| Compound | Symmetry | System | Theory | Remark | Result |
|---|---|---|---|---|---|
| perovskite phase of SrSnO3 | - | biaxially strained (110) film, ε = -2%, Pnma structure, pseudocubic axes apc ≤ bpc | GGA-PBEsol | the same calculation in PBEsol on the r2SCAN+rVV10 structure missed its lab check | electronic dielectric constant along a 4.43; high-frequency relative permittivity ε∞ in the b direction 4.43; ε∞ along c 4.38 |
| AlCl3 adsorbed on diamond(111), with one H on each top C atom | - | coverage 1.14 per nm², intact | ωB97M-V//r2SCAN+rVV10 | not checked against measurements | binding energy relative to ½ Al2Cl6 (negative = more stable than ½ Al2Cl6) 0.16 eV |
| (01-12) AlN surface | #186 | wurtzite structure, 18.3 Å slab, relaxed in the 1×1 cell, a corrugated cut whose sides interlock by 0.61 Å, with N outermost on both sides, on one of the slab's two faces, for the outermost N atom | r²SCAN | may depend on the slab's thickness | perpendicular relaxation δz with respect to the bulk site (positive outwards, minimum of 2 distinct values) -0.62 Å; outward displacement from the bulk site (the higher of its 2 distinct values) -0.10 Å; lateral displacement from the bulk site (the lower of its 2 distinct values) 0.10 Å; lateral displacement from the bulk site (the higher of its 2 distinct values) 0.93 Å; Bader charge (lower of 2 distinct values) -2.33 e; Bader atomic charge (maximum of 2 unique values) -1.73 e |
| Ru(chd)(CO)3 adsorbed on Ru(0001) precovered with 5.0 O per nm² | - | 1.59 nm² cell, chd: 1,3-cyclohexadiene | rev-vdW-DF2 | - | shortest ruthenium-ruthenium bond from adsorbate to surface 2.75 Å; nearest surface Ru distance from adsorbate C 2.15 Å; nearest surface Ru distance from adsorbate O 2.14 Å; longest Ru–C bond in the adsorbed species 2.26 Å; length of the longest C-C bond within the adsorbed species 1.54 Å; d(C–O) in the adsorbate 1.25 Å |